At the optB88-vdW//rev-vdW-DF2 level, Mo3Al8 (space group C2/m) shows an enthalpy of formation at 298 K (harmonic approximation) of -0.325 eV per atom. At the CCSD(T)//ωB97X-D3(BJ) level, the gas-phase dissociative ionization e⁻ + SiMe2Cl2 → SiMe2Cl + Cl⁺ + 2 e⁻ (remark: not checked against measurements) shows a 0 K thermochemical threshold energy of 17.83 eV. According to r2SCAN+rVV10, an unsupported 8-cation-layer (110) slab cleaved from ferroelectric o-Hf$_{0.5}$Zr$_{0.5}$O$_{2}$ (Pca21) (polar axis c, Hf and Zr in alternate planes, in-plane lattice relaxed, with areas as cut, bare) (remark: not checked against measurements) has a polar displacement at the film center normalized to the bulk value (along the bulk polar direction) of 95 %, a modulus of the in-plane polar displacement u$_{IP}$ (cations relative to anions, slab centre) of 0.275 Å and an abs. OOP polar displacement, cations vs. anions, film center of 0.000 Å. According to optB88-vdW on rev-vdW-DF2 geometries, an ordered monolayer of the alkyne C20H38 (R-C≡CH → RCC* + ½ H2, R = octadecyl) on clean Cu(111) single-crystal surface (3.64 molecules per nm², 1 per cell) (remark: this kind of calculation missed its lab check; such changes were mostly too negative; noisy by about 0.05 eV) has a work function change upon coating of -1.69 eV. According to LAK, Li2RhAl (space group F-43m) (r2SCAN structure) has an average Fermi velocity of 8.89 ×10⁵ m/s. According to PBE0-D3(BJ)//ωB97X-D3(BJ), the gas-phase ion-pair formation e⁻ + GeF4(NHMe2) → GeF3(NHMe2)⁺ + F⁻ + e⁻ (remark: not checked against measurements) has a 0 K thermochemical threshold energy of 8.42 eV. At the r2SCAN meta-GGA level, single hydrogen atom at an oxygen vacancy site in amorphous In-Ga-Zn oxide, cation ratio In:Ga:Zn = 3:1:1 (remark: a learned potential made the glass; not checked against measurements; the RPA puts such levels lower in energy; leaves out sites that trap nothing; some of its traps are shallow in r2SCAN, and may ionise in a larger cell) shows a SD of the (+1/-1) CTL over sites of 0.32 eV and a σ[ε(+1/-1)] over sites, any downhill hops included for each charge state of 0.29 eV. At the ωB97M-V//r2SCAN+rVV10 level, the etch reaction CoCl2(s) + 2 CO(g) → CoCl2(CO)2(g) of bulk solid CoCl$_{2}$ (space group R-3m) (remark: only r2SCAN+rVV10 has a lab check's verdict; another spin state is close in energy) shows an overall ΔE per removed atom of 1.57 eV. At the r2SCAN+rVV10 level, wz-AlN with a cation-site Y concentration of 16.7% ((0001) film at 0% biaxial strain, one quasi-random Al40Y8N48 cell, uniform polarization reversal through the layered hexagonal structure) (remark: this method missed its lab check; real films switch at far lower fields) shows an intrinsic coercive field from the maximum slope of the switching path, forward of 33.7 MV/cm and a homogeneous-switching coercive field from the path's steepest slope, backward of 33.2 MV/cm. According to r2SCAN meta-GGA, an O atom (bonded to 2 In and 2 Ga at 1.93 to 2.33 Å) in amorphous oxide with a metal composition of In:Ga:Zn = 1:2:1 (defect-free, quenched sample 3) (remark: such values missed their lab check; a learned potential made the glass; the sign means little, as η is near 1) has an oxygen-17 quadrupolar coupling C_Q of 2.00 MHz and an EFG tensor asymmetry of 0.94. According to r2SCAN+rVV10, the reaction Si-O + NH3 → Si-NH2 + H-O of one molecule with one Si-O bond in Si$_{30}$C$_{10}$O$_{55}$H$_{30}$ supercell representing OSG (SiCOH) with 1 terminal methyl per 3 Si (at one 1.63 Å bond picked for a low product, with the attacked Si bonded to 3 O and 1 C, and the leaving O to 2 Si at an angle of 151° to the bond, in the product) (remark: the glass is a bond-switching model) has a separation between the Si under attack and the departing O of 3.94 Å, a separation between the Si under attack and the incoming molecule's N of 1.73 Å, a separation between the incoming molecule's N and the transferred H of 1.76 Å and a leaving O–transferred H separation of 1.00 Å. At the r2SCAN-D4//ωB97X-D3(BJ) level, gaseous ZrH2F (name: fluorodihydridozirconium) (remark: not checked against measurements) shows an IP_vert of 7.84 eV, an IP_ad of 7.54 eV and a vertical electron affinity EA_v of 0.71 eV. According to r2SCAN meta-GGA, an O atom (bonded to 1 In and 2 Ga; 3.83 Å from the defect) at an O vacancy holding two H (charge +2; as one H on metal and a hydroxyl; the missing O was bonded to 3 In; nearest metals In at 1.8 Å, In at 2.2 Å, In at 2.3 Å, In at 3.7 Å and In at 3.7 Å) in amorphous In-Ga oxide (In:Ga = 3:1) (remark: such values missed their lab check; a learned potential made the glass) has an oxygen-17 quadrupolar coupling C_Q of 5.79 MHz and an EFG tensor asymmetry of 0.18. According to r2SCAN meta-GGA, the F–vacancy complex ($\mathrm{F_{O}}$–$\mathrm{V_{O}}$) in alpha-Al$_{2}$O$_{3}$ (in its lowest form at each charge) (remark: not checked against measurements) has a relaxation volume ΔV$_{rel}$ of the +1 charge state, Fermi energy at the valence band edge of 0.6 Å³, an Ω$_{rel}$ for q = +1 with E$_{F}$ at the conduction-band minimum of 8.6 Å³, a sensitivity of the defect formation energy to biaxial tensile strain in the (001) plane, charge state +1, electron chemical potential at the VBM of 68 meV/%, a minimum ∂E$_{form}$/∂ε over orientations, uniaxial tension along [100] with lateral relaxation, charge state +1, Fermi level at E$_{v}$ of 9 meV/% and a formation energy change per unit tensile strain under [100] uniaxial stress, highest value over orientations, q = +1, E$_{F}$ at the valence band maximum of 48 meV/%. According to HSE06 on r2SCAN geometries, an O vacancy (charge +1; the missing O was bonded to 2 Ga and 1 Zn; nearest metals Ga at 1.8 Å, Zn at 2.1 Å, Ga at 2.5 Å, In at 3.4 Å and In at 3.7 Å) in a-InGaZnO$_{4}$ (low density, 5.24 g/cc) (remark: not checked against measurements; a learned potential made the glass; this form is never the stable one in HSE06) has an rms width of the whole ESR spectrum from In, Ga and H hyperfine coupling of 140.4 mT, an rms EPR linewidth ΔB$_{rms}$ (whole pattern, In, Ga and H hyperfine structure, top-contributing nucleus left out) of 9.2 mT and a spin participation ratio (as a fraction of a cell of about 170 atoms) of 0.024. At the scalar-relativistic r2SCAN level, the isolated neutral F–Sc diatomic system (lowest electronic state found) shows a HOMO eigenvalue at an interatomic distance of 0.4 Å of -3.56 eV, a HOMO eigenvalue at an interatomic distance of 0.45 Å of -3.55 eV, a HOMO eigenvalue at an interatomic distance of 0.5 Å of -3.37 eV, a HOMO eigenvalue at an interatomic distance of 0.6 Å of -3.13 eV, a HOMO eigenvalue at an interatomic distance of 0.7 Å of -2.94 eV and a HOMO eigenvalue at an interatomic distance of 0.8 Å of -2.82 eV.